Simulation summary

HSE12 predicts that a neutral Ca vacancy in CaCu4In in F-43m (24-atom cell) has a density of states within about 0.4 eV of the Fermi energy of 0.349 states/eV per atom.

HSE06+D3 gives a nanosheet of monoclinic Bi2Sb4STe8 in Cm (thickness of 2 layers) a computed band gap of 0.80 eV.